{"compound": "Si0.5Ge0.5(100) (2×1) reconstruction with one Cl on each atom of the dimers", "system": "etch step (*Si)2GeCl2 + H(g) → (*Si)GeHCl2 + *Si• (H• breaking the Ge-Si back bond, from the Ge side; once the site has reacted with 1 Cl2), at a site where one Ge atom starts bonded to Cl at 2.14, Cl at 2.24, Si at 2.37, Si at 2.46 Å, 1.22 nm² cell", "method": "r²SCAN+rVV10", "remark": "includes the strain of a crowded layer; one random arrangement of the alloy", "bond length of the newly formed Ge–H bond in the product state [Å]": 1.53}
{"compound": "dimer-reconstructed Ge(100)-(2×1) surface with each dimer atom capped by one Cl", "system": "etch step (*Ge)GeCl3 + HCl(g) → *GeH + GeCl4(g) (HCl breaking the last Ge-Ge back bond; once the site has reacted with 2 HCl), 1.28 nm² cell", "method": "r²SCAN+rVV10", "remark": "includes the strain of a crowded layer", "bond length of the newly formed Ge–H bond in the product state [Å]": 1.53}